## delta′-LiAl3
PBEsol, quasi-harmonic to first order results
mean linear thermal expansivity at 300 K calculated with the PBEsol functional: 18.9 ppm/K
GGA-PBEsol mean Grüneisen coefficient at 300 K: 1.58